First-principles data

bare bixbyite Y2O3(111), top Y atom (originally bonded to 5 O) carrying 2 acac (the surface has 2 H on its O atoms), 1.94 nm² cell
functional: r2SCAN+rVV10
remark: a state may be metastable
QTAIM charge of the Y atom: 2.20 e
total Bader charge on the ligands: -1.75 e
displacement of the Y atom toward the vacuum: 0.02 Å
shortest Y–surface bond length: 2.18 Å
residual coordination number of the Y atom to the surface: 4